DFT results

| Formula | Symmetry | Case | Method | Remark | Result |
|---|---|---|---|---|---|
| Gd<sub>2</sub>PdAuSe<sub>5</sub> | #11 | - | r2SCAN+rVV10 | - | formation energy -1.21 eV/atom |
| ordered Sr<sub>0.5</sub>Ca<sub>0.5</sub>O | #164 | NM calculation | r2SCAN | - | formation energy -3.07 eV/atom |
| CuB2O4 | I41/amd | - | r2SCAN+U | - | magnetic moment 0.00 μB/atom |
| AlTiS<sub>3</sub> | #164 | - | r2SCAN+rVV10 | the magnetic order is undecided | magnetic moment 0.00 μB/atom |
| Li<sub>3</sub>PdTe<sub>2</sub> | #71 | - | r2SCAN | - | density 4.70 g/cm³; energy above competing phases 192 meV/atom; cohesive energy 3.02 eV/atom; states at Fermi level 0.28 per eV per atom |
| Mn2In2O7 | Fd-3m | - | r2SCAN | - | formation energy -1.95 eV/atom |
| CaNiIn<sub>2</sub>O<sub>5</sub> | #63 | - | r2SCAN+U | - | density 5.81 g/cm³; energy above competing phases 225 meV/atom |
| Tc<sub>2</sub>SBr<sub>2</sub>Cl<sub>4</sub> | #12 | (20-1) surface | r2SCAN+rVV10 | - | surface energy 0.19 J/m2 |